First-principles data

Formula  Space group  Case  lab value  Method  Remark  Result
Cs2SrCdAs2  P-4m2  -  -  PET-OMAD-S+D3(BJ) (machine-learned potential)  -  volume 32.0 Å^3/atom
TiPt3Te8  P-3m1  Sb substituting for Pt (Sb(Pt)) (site 1 of 2), substitution level 1/12  -  rev-vdW-DF2  doubtful: it includes the strain energy of another functional's geometry  substitutional energy 1.35 eV
Ti2ZnGa  P4/mmm  neutral antisite Ga on the Ti sublattice (Ga(Ti)), 32-atom cell, chemical potentials of the pure elements  -  BEEF-vdW  doubtful: it includes the strain energy of another functional's geometry  formation energy 0.36 eV
WMoCr  P3m1  -  -  r2SCAN+rVV10  -  mean density of states in a window of roughly ±0.4 eV centred on E_F 0.531 states/eV per atom
InAl7As8  Pmm2  Zn substituting for In, 1 in 4  -  r²SCAN  -  substitutional energy 0.75 eV
ScFe2Pt9  P4/mmm  -  -  PBEsol  not the ground state  mean density of states in a window of roughly ±0.4 eV centred on E_F 0.941 states/eV per atom; spin polarisation of the electronic states near the Fermi level -23.07 %; Hill shear modulus 100.4 GPa; polycrystalline Young's modulus (Hill) 265.3 GPa; C11 341.9 GPa; C12 200.0 GPa
FeGeOSe  Pca2_1  2D sheet, 2-layer stack  -  vdW-DF-cx  not the ground state; doubtful: the cells may differ in a second way, such as a distortion that only some of them made, so their differences needn't come from the stated change  WF 4.46 eV
HfS3  P21/m  -  optical gap = 1.95 eV (ZrSe3 type, diffuse reflectance spectroscopy)  vdW-DF  -  calculated maximum bandgap in the neighbourhood of the Fermi energy 1.216 eV; calculated energy gap between occupied and unoccupied states 1.216 eV